Simulation summary

sX-LDA predicts that Na2H2ClF3 (space group Pm) (+1.5% biaxial strain in the (001) plane) has a theoretical E_g (direct) of 5.546 eV.
HSE06+D3(BJ) gives Ga2SeS (space group R3m) (-0.5% uniaxial strain along [1-100]) a theoretical E_g (direct) of 2.120 eV, an elastic strain energy of 0.185 meV per atom and a σ (uniaxial, tension positive) of -0.531 GPa.
HSE06 hybrid DFT predicts that ordered Mg0.2Cd0.8Te (space group I-4m2) has a theoretical E_g (direct) of 1.796 eV.
HISS+SOC predicts that Sc4GaAs5 (space group Imm2) (on the lattice of In4GaAs5) has a theoretical E_g (direct) of 2.358 eV.
HSE06 hybrid DFT predicts that ordered In0.25Al0.75P0.5As0.5 (space group Cm) has a theoretical E_g (direct) of 2.493 eV.
DFT-LDA predicts that ordered GeS0.2Se0.6Te0.2 (space group R3m) (+1% equibiaxial strain in (0001)) has a theoretical E_g (direct) of 0.583 eV.
In experiments on Ga2S3 (Cc), the band gap is 2.8 eV. HSE06 hybrid DFT gives Ga2S3 (space group I41md) a theoretical E_g (direct) of 3.751 eV.
In the lab, unstrained LuPO4 (I41/amd) shows a band gap of 8.3 eV. optB88-vdW gives zircon-type LuPO4 (space group I41/amd) (-1.5% uniaxial strain parallel to [001]) a theoretical E_g (direct) of 6.225 eV.